DFT results

DFT-r2SCAN gives Li2Ba2NpS5 [C2/m] a distance to the next valence band of its spin of 0.01 eV.
DFT-r2SCAN gives KPbIF2 [Cmcm] a mean Bader basin volume (K) of 19.9 Å³, a mean Bader basin volume (Pb) of 24.0 Å³, a mean Bader basin volume (I) of 49.8 Å³ and a mean Bader basin volume (F) of 15.5 Å³.